Compound, Symmetry, System, Method, Remark, Result
Mg at the (210)[001] Σ5 STGB of bcc W, -, "substituting for W, 1.11 solute atoms per nm²", DFT (r2SCAN), -, minimum Mg-W distance 2.89 Å; net atomic charge of the Mg solute from Bader analysis 1.60 e; expansion normal to the boundary relative to the clean boundary 0.02 Å
a-Al2SiO5, -, "reaction Si-O + H2 → Si-H + H-O of one molecule with one Si-O bond, at one 1.64 Å bond picked as typical, with the attacked Si bonded to 4 O, and the leaving O to 1 Si and 2 Al at angles of 128° and 132° to the bond", r²SCAN on r²SCAN+rVV10 geometries, "barely checked against measurements; a learned potential made the glass; other bonds change too; probably about 0.2 eV too low, to judge by coupled cluster on molecules; the search is unsure in glasses with a metal", TS energy (relative to the isolated molecule and bare glass) 2.88 eV; ΔE‡ relative to the molecule's lowest minimum beside the bond 2.68 eV
O-site C with added H close to the a-HfO2/a-InGa3Zn2O8 interface, -, 0.1 Å into the amorphous HfO2 from interface 1, hybrid DFT (HSE06), one site in one model; one charge is only metastable; the glass itself may hold the carrier; the passivant doesn't stay bonded at the defect; includes a wider rearrangement of the stack; its depth differs with its charge; this method missed its lab check, (+7/+5) charge transition level above the VBM of amorphous InGa3Zn2O8 2.90 eV; (+3/+2) charge transition level above the VBM of amorphous InGa3Zn2O8 3.45 eV
diffusion of the Si self-interstitial along the coincidence interface of B20 CoSi(001) with Ta-terminated WC-type TaN(0001), -, "matched at 8:21 surface cells, rotated by 0°, TaN strained by -0.5% and -1.5%", RPBE, "the same calculation in r2SCAN missed its lab check; an idealized interface; a path might leave an antisite behind; not relaxed in its magnetic state; the defect's lowest form includes an antisite, and might come apart; the interface was relaxed in a higher electronic state", "minimum migration barrier over directions, relative to the bulk value 1.08 eV"
wurtzite AlN, P63mc, "C substitutional on N next to a Ge substitutional on Al, charge +1, spin 1/2, about Cs symmetry, nucleus: Al with 4 N at 1.88 to 1.93 Å, 4.81 Å from the atom with the most spin", DD-PBE0 on HSE06 geometries, -, ²⁷Al C_Q 4.69 MHz; ∫(ρ↑ − ρ↓) dV over the atom's Voronoi cell 0.005 electrons
fluorinated monoclinic HfO2(001) surface with 7.6 bridging F atoms per nm², -, "reacted ClF3 (split into ClF2 (on O) and F (on Hf)), coverage 0.95 per nm²", r²SCAN on r²SCAN+rVV10 geometries, "one of several forms of this termination; the surface is metastable, as it has a lower form; other products may be lower", vacuum-level shift upon adsorption (vs. the adsorbate-free surface) 0.45 eV
a-InGaZnO (In:Ga:Zn = 3:2:1), -, "O atom (bonded to 1 In and 2 Ga at 1.86 to 2.09 Å), defect-free, quenched sample 5", HSE06 on r²SCAN geometries, such values missed their lab check; a learned potential made the glass, C_Q (e²qQ/h) of ¹⁷O 4.99 MHz
a free-standing (100) film of 6 cation layers cut from polar orthorhombic (Pca21) Hf0.5Zr0.5O2, -, "polar axis c, Hf and Zr in alternate planes, 1×2 cell, bare, doped with 1 Be for Hf and 1 O vacancy per 51 Å² cell, dopants in the outermost cation layer at the face with the lower vacuum level before doping", one-shot HSE06 on r²SCAN+rVV10 orbitals and geometries, not checked against measurements; the k-mesh can miss a band edge, E_vac − E_VBM at the face with the higher vacuum level before doping 8.36 eV; ionization energy of the face with the lower pre-doping vacuum level 8.15 eV; EA of the face with the higher vacuum level before doping 3.03 eV; electron affinity of the surface that had the lower vacuum level before doping 2.82 eV; calculated band gap (counting any surface states) 5.32 eV